First-principles data

1. Sr₃BAsO₃ (space group P6₃/mmc, hexagonal): SOGGA mean high-frequency relative permittivity 5.155, isotropically averaged refractive index n(λ → ∞) 2.271, optical birefringence (extraordinary minus ordinary) -0.105